Computed values

formula; system; functional; remark; result
(011̄2) surface of α-AlF₃ at its pentacoordinate site; ligand transfer F* + SOCl2 → Cl* + SOFCl, which hands Cl to a top Al atom (originally bonded to 5 F), 1.92 nm² surface cell; rev-vdW-DF2//r2SCAN+rVV10; "r2SCAN+rVV10 missed its lab check on barriers; a higher saddle may lie on the way; a lower path may exist; the barrier may be largely the molecule's release from another site"; "Ea from the adsorbed state 1.44 eV; TS energy relative to separated reactants 0.19 eV; activation energy of the reverse reaction, measured from the adsorbed products 0.11 eV"
InP(100)-(2×2), ending in P dimers with one H each; etch step *PH + HCl(g) → Cl (on 2 In) + *PH-H (HCl splitting its H-Cl bond), 1.39 nm² cell; r2SCAN+rVV10; not checked against measurements; "Ea from the adsorbed state 0.62 eV; TS energy relative to separated reactants 0.22 eV; barrier height for the reverse reaction 1.27 eV"